{"formula": "hexagonal MgGa5", "sg": "P-62m, no. 189", "xc": "r²SCAN", "mean atomic volume [A^3/atom]": 18}
{"formula": "trigonal ordered Sc0.25Al0.75N", "sg": "P3m1, no. 156", "case": "+1% biaxial strain parallel to (0001)", "xc": "PET-MAD-S 1.6 (machine-learned potential)", "mean atomic volume [A^3/atom]": 12}
{"formula": "cubic Co2AlSi", "sg": "Fm-3m, no. 225", "case": "-0.8% biaxial strain parallel to (110)", "xc": "r²SCAN", "mean atomic volume [A^3/atom]": 11}
{"formula": "rhombohedral RuAgBi2O6", "sg": "R3, no. 146", "xc": "r²SCAN", "remark": "doubtful", "mean atomic volume [A^3/atom]": 14}
{"formula": "monoclinic Rb2InLuS4", "sg": "P2/m, no. 10", "xc": "SevenNet-l3i5 (machine-learned potential)", "mean atomic volume [A^3/atom]": 26}
{"formula": "Ba2Ta2O7", "sg": "C2/m", "xc": "r²SCAN", "mean atomic volume [A^3/atom]": 20}
{"formula": "orthorhombic TaW2Mo", "sg": "Immm, no. 71", "case": "at 8 GPa", "xc": "PBEsol", "mean atomic volume [A^3/atom]": 16}
{"formula": "MgCd2WO6", "sg": "R3", "case": "at 2.5 GPa", "xc": "PBEsol", "mean atomic volume [A^3/atom]": 11}